InPO4 (Cmmm) by PBE => lowest optical phonon at the zone centre (negative if imaginary) -158.9 cm⁻¹
ordered InP₀.₅As₀.₅ (P4̄m2), 0.5 GPa by PBE => lowest optical phonon at the zone centre (negative if imaginary) 67.80 cm⁻¹
GeSSe (P3m1) by LDA => lowest optical phonon at the zone centre (negative if imaginary) 130.7 cm⁻¹
CoCuZr₄ (I422) by MACE-MPA-0 (machine-learned potential) => lowest optical phonon at the zone centre (negative if imaginary) 70.50 cm⁻¹
AuLa₂Zn (P4/mmm) by PET-OMat-S (machine-learned potential) => lowest optical phonon at the zone centre (negative if imaginary) 57.61 cm⁻¹
LuO₃Y (P3m1) by PBEsol => lowest optical phonon at the zone centre (negative if imaginary) 122.7 cm⁻¹, mean electronic relative permittivity 4.440, long-wavelength refractive index (mean over directions) 2.107, birefringence (extraordinary less ordinary index) -0.036
C₂PbSi (P6₃mc) by PBE => lowest optical phonon at the zone centre (negative if imaginary) 52.14 cm⁻¹
Li2O (Fm-3m), +3.6% biaxial strain in the (110) plane, other dimensions held by rigid-ion Morse (force field) => lowest optical phonon at the zone centre (negative if imaginary) 400.3 cm⁻¹
ordered In₀.₅Ga₀.₅Sb (P3m1) by PET-OMat-S (machine-learned potential) => lowest optical phonon at the zone centre (negative if imaginary) 32.03 cm⁻¹
MnO₆OsSr₂ (P4/mmm) by PET-OMat-S (machine-learned potential) => lowest optical phonon at the zone centre (negative if imaginary) -119.1 cm⁻¹
Al₂BaO₆Zr (P4/mmm) by PBEsol => lowest optical phonon at the zone centre (negative if imaginary) -254.7 cm⁻¹
Ba2LaNbO6 (C2/m), -3.6% biaxial strain in the (001) plane, other dimensions held by PET-OMAD-S (machine-learned potential) => lowest optical phonon at the zone centre (negative if imaginary) 96.48 cm⁻¹
Ge₃N₈Si₂Zr (Pm) by MACE-MPA-0 (machine-learned potential) => lowest optical phonon at the zone centre (negative if imaginary) 66.35 cm⁻¹
F₄GaLi (R3̄m) by SevenNet-0 (machine-learned potential) => lowest optical phonon at the zone centre (negative if imaginary) -55.28 cm⁻¹
lanthanum yttriate (P2₁/m) by PBEsol => lowest optical phonon at the zone centre (negative if imaginary) 91.79 cm⁻¹, mean electronic relative permittivity 4.714, long-wavelength refractive index (mean over directions) 2.171
wurtzite indium monoantimonide, biaxial ε_∥ = -2%, (0001) plane by LDA => lowest optical phonon at the zone centre (negative if imaginary) 29.41 cm⁻¹
ordered RuGe₀.₂₅Si₀.₇₅ (R3) by SevenNet-0 (machine-learned potential) => lowest optical phonon at the zone centre (negative if imaginary) 75.54 cm⁻¹
tetradymite-type Sb₂SeTe₂, +2.25% biaxial strain in (0001), no Poisson relaxation by PBE+D3(BJ) => lowest optical phonon at the zone centre (negative if imaginary) 45.81 cm⁻¹
AsScSe₂Te, 2D sheet, at the lattice parameters of ScSbSe₂Te by r2SCAN+D3(BJ) => lowest optical phonon at the zone centre (negative if imaginary) -42.47 cm⁻¹
AgAl₃ (P4/mmm) by EAM (force field) => lowest optical phonon at the zone centre (negative if imaginary) 95.29 cm⁻¹
Ti2N2O (Cmc21) by PBE => lowest optical phonon at the zone centre (negative if imaginary) 113.6 cm⁻¹
Ba2ZrS4 (I4/mmm), +0.5% biaxial strain in the (001) plane by PET-OMAD-S (machine-learned potential) => lowest optical phonon at the zone centre (negative if imaginary) 41.11 cm⁻¹
Mo₂N₃Ta (P6̄m2) by PBEsol => lowest optical phonon at the zone centre (negative if imaginary) 90.47 cm⁻¹
silver sulfobromide (R3), at the lattice parameters of Ag₃SI by PET-MAD-S 1.6 (machine-learned potential) => lowest optical phonon at the zone centre (negative if imaginary) 26.81 cm⁻¹
LiAg2Sb (Fm-3m) by PBE+D3 => lowest optical phonon at the zone centre (negative if imaginary) 83.10 cm⁻¹
O₆SnSrZr₂ (Pmm2) by SevenNet-l3i5 (machine-learned potential) => lowest optical phonon at the zone centre (negative if imaginary) 56.08 cm⁻¹
HfZrO4 (P-4m2), -0.8% uniaxial strain along [110] by PBE => lowest optical phonon at the zone centre (negative if imaginary) 60.85 cm⁻¹, mean electronic relative permittivity 5.253, long-wavelength refractive index (mean over directions) 2.292
CCu₂ (Pnnm) by PET-MAD-S 1.6 (machine-learned potential) (remark: doubtful: it relaxed to a cell whose proportions differ from the given one's by over 8%) => lowest optical phonon at the zone centre (negative if imaginary) 61.50 cm⁻¹
ordered Mg₀.₅Zn₀.₅O (R3̄m), biaxial ε_∥ = +1.6%, (0001) plane by rigid-ion Morse (force field) => lowest optical phonon at the zone centre (negative if imaginary) 183.4 cm⁻¹
zinc monoxide, -1% [11̄00] uniaxial strain by SevenNet-l3i5 (machine-learned potential) => lowest optical phonon at the zone centre (negative if imaginary) 90.06 cm⁻¹
BN (P-6m2), +3% uniaxial strain along [11-20], other dimensions held by LDA => lowest optical phonon at the zone centre (negative if imaginary) 59.88 cm⁻¹
Cu4AgCl5 (Immm) by PET-OMat-S (machine-learned potential) => lowest optical phonon at the zone centre (negative if imaginary) -134.1 cm⁻¹